Calculated properties

We ran r2SCAN on Ti on Cu's site in amorphous Cu50Ta50 (mean over sites) (remark: this method missed its lab check; a learned potential made the glass; only 1 site gave a value; sites were chosen for an easy hop of the host's atom) and found that its ΔQ relative to Cu self-diffusion (ΔEm − Eb, vacancy mechanism, Eb > 0 for attraction) is -0.37 eV.

We ran harmonic transition-state theory on optB88-vdW//rev-vdW-DF2 on adsorbed MoI4 + adsorbed H → adsorbed MoI3 + adsorbed HI on Si-terminated Mo5Si3(110) (remark: the same calculation in rev-vdW-DF2 missed its lab check on barriers; only an estimate, as no saddle converged) and found that its log₁₀(k1/s⁻¹), forward step, per site with θ = 1 for each adsorbed reactant, T = 200 °C is -3.0, its log₁₀(k1/s⁻¹), forward step, per site with θ = 1 for each adsorbed reactant, T = 300 °C is -0.3, its log₁₀(k1/s⁻¹), forward step, per site with θ = 1 for each adsorbed reactant, T = 400 °C is 1.7 and its 300 °C reverse rate constant per site at unit coverages, log10(k/s⁻¹) is -2.0.

When the reaction O-H* + Ru(chd)(CO)3 → O-Ru(CO)3(chd·H)* (Ru(chd)(CO)3 = tricarbonyl(1,3-cyclohexadiene)ruthenium) at a full inhibitor layer of bis(dimethylamino)dimethylsilane (bound by SiMe2(NMe2)2 + H* → SiC4H12N* + C2H7N; 2.1 per nm²) on a-SiO2 with an OH site density of 4.1 sites/nm² (in-plane cell area 1.45 nm², pressure of the gas 10 Pa) is calculated with transition-state theory on r2SCAN+rVV10 (remark: not checked against measurements; from a constrained structure, not a true saddle; one patch of a glass that a learned potential made; the slab has a lower form; with estimated vibrations), the log10 A (s⁻¹), reaction from the adsorbed state, 250 °C is 12.5 and the log10 k_fwd (k_fwd in s⁻¹, adsorbed reactant) at 250 °C is -29.7.

We ran r2SCAN+rVV10 on F/GaN(10-10) (atomic adsorption, surface precovered with one NH2 per top Ga and one H per top N) (coverage 1.01 per nm², reacted: on 1 Ga, H2N came loose from the slab, and in the surface 1 Ga-N bond opened) (remark: not checked against measurements; other products may be lower) and found that its reactive adsorption energy from the gas (negative if exothermic) is -2.60 eV.